gadolinium monoxide (GdO) (#166); r²SCAN+rVV10; maximum local moment m_max: 6.89 Bohr magnetons; μ_0M_s: 0.00 T; FM stabilisation energy against the most favourable competing order: -44 meV per magnetic atom